Simulation summary

Compound & Space group & Case & Method & Remark & Result \\
\hline
Hf3Fe2Ni & P4/mmm & - & WC & - & electronic density of states near the Fermi level (within about 0.2 eV) 0.780 states/eV per atom \\
BaHfSb2 & R-3m & - & r²SCAN & - & electronic density of states near the Fermi level (within about 0.2 eV) 0.177 states/eV per atom; Fermi velocity averaged over the Fermi surface 5.606 10⁵ m/s \\
Sr2Ag & Pnnm & at 1 GPa & LDA & - & electronic density of states near the Fermi level (within about 0.2 eV) 0.677 states/eV per atom \\
Ti4AuInC2 & P-6m2 & - & AM05 & doubtful: the average over energy may be far from the value at the Fermi level itself, and can even change the other way & electronic density of states near the Fermi level (within about 0.2 eV) 0.678 states/eV per atom \\
Pt2B & P63/mmc & +2.25% biaxial strain in the (0001) plane, other dimensions held & r²SCAN+SOC & - & electronic density of states near the Fermi level (within about 0.2 eV) 0.535 states/eV per atom; strain-induced change in total energy 18.62 meV/atom; mean biaxial stress (tension positive) 9.794 GPa \\
Hf2Cd & I4/mmm & on the lattice of Hf2Sb & GGA-PBEsol & - & electronic density of states near the Fermi level (within about 0.2 eV) 1.023 states/eV per atom; Fermi velocity averaged over the Fermi surface 3.604 10⁵ m/s; direction-averaged ωp 4.545 eV; ħω_p,ab 4.844 eV; Drude ħω_p (c-axis component) 3.881 eV; ρ × λ (directional average) 11.34 10⁻¹⁶ Ω m² \\
PtRuNi2Si2 & P4mm & - & GGA-PBEsol & - & electronic density of states near the Fermi level (within about 0.2 eV) 0.704 states/eV per atom; G_VRH 66.17 GPa; VRH Young's modulus 182.1 GPa; elastic constant C11 274.8 GPa; elastic constant C12 238.9 GPa; elastic constant C13 196.6 GPa \\
Ta2NbW3C3 & P3m1 & - & LDA & - & electronic density of states near the Fermi level (within about 0.2 eV) 0.322 states/eV per atom \\
Rh2Zn4GeSi & P-6m2 & - & GGA-PBEsol & - & electronic density of states near the Fermi level (within about 0.2 eV) 0.199 states/eV per atom \\
B2 ruthenium aluminide & - & - & HSE06 & - & electronic density of states near the Fermi level (within about 0.2 eV) 0.612 states/eV per atom; Fermi velocity averaged over the Fermi surface 7.200 10⁵ m/s \\
Zr3AlC & Pm-3m & on the lattice of Ti3AlC & N12 & - & electronic density of states near the Fermi level (within about 0.2 eV) 0.308 states/eV per atom \\
TiNbZn2 & P4/mmm & -1% uniaxial strain along [100] & HSE06 & - & electronic density of states near the Fermi level (within about 0.2 eV) 0.482 states/eV per atom; Fermi velocity averaged over the Fermi surface 5.074 10⁵ m/s; strain-induced change in total energy 0.679 meV/atom; tension-positive uniaxial stress -1.321 GPa \\
MgAl4 & I4/m & - & BLYP & - & electronic density of states near the Fermi level (within about 0.2 eV) 0.454 states/eV per atom \\
TiAgB & Cmcm & -2.4% biaxial strain in the (100) plane & GGA-PBEsol & - & electronic density of states near the Fermi level (within about 0.2 eV) 0.355 states/eV per atom; mean biaxial stress (tension positive) -7.218 GPa \\
MoCo2Au2 & P-3m1 & - & r²SCAN & - & electronic density of states near the Fermi level (within about 0.2 eV) 0.826 states/eV per atom; spin polarization P close to the Fermi level -35.23 %; max. atomic spin moment ms 1.842 μ_B \\
TiSi2-type titanium digermanide & - & +0.5% biaxial strain in the (001) plane & HSE06 & - & electronic density of states near the Fermi level (within about 0.2 eV) 0.269 states/eV per atom; strain-induced change in total energy 0.388 meV/atom; mean biaxial stress (tension positive) 0.948 GPa \\